Computed values

| Compound | Method | Remark | Result |
|---|---|---|---|
| the reaction AlF3* → AlF2* + F* on Mo(110) | rev-vdW-DF2 | this method missed its lab check | activation energy from the adsorbed reactant 0.51 eV; transition-state energy relative to the gas-phase reactant -1.42 eV |
| the reaction SiCl(CH3)3* → SiCl(CH3)2* + CH3* on Ru(0001) | r2SCAN+rVV10//rev-vdW-DF2 | the same calculation in rev-vdW-DF2 missed its lab check; only an estimate, as no saddle converged; further bonds break past the saddle | activation energy from the adsorbed reactant 0.78 eV; transition-state energy relative to the gas-phase reactant -0.10 eV |
| CF3C(O)O* fragmentation step giving CF3* + CO2* on an Rh(111) slab | RPBE//rev-vdW-DF2 | - | activation energy from the adsorbed reactant 2.25 eV |
| MoO(NH)Cl4* → MoOCl4* + NH* on the Mo/N-terminated β-Mo2N(001) surface | RPBE//rev-vdW-DF2 | - | activation energy from the adsorbed reactant 0.58 eV |
| H-transfer step from adsorbed CH2CH2CHC to the Ir(211) surface, CH2CH2CHC* → CHCH2CHC* + H* | optB88-vdW//rev-vdW-DF2 | the same calculation in rev-vdW-DF2 missed its lab check | activation energy from the adsorbed reactant 0.41 eV |
| surface reaction MoH(ads) → Mo(ads) + H(ads) on Si-terminated t-MoSi2(112), t = tetragonal | optB88-vdW//rev-vdW-DF2 | the same calculation in rev-vdW-DF2 missed its lab check; the barrier may be too low, as DFT didn't follow the whole path | activation energy from the adsorbed reactant 0.71 eV |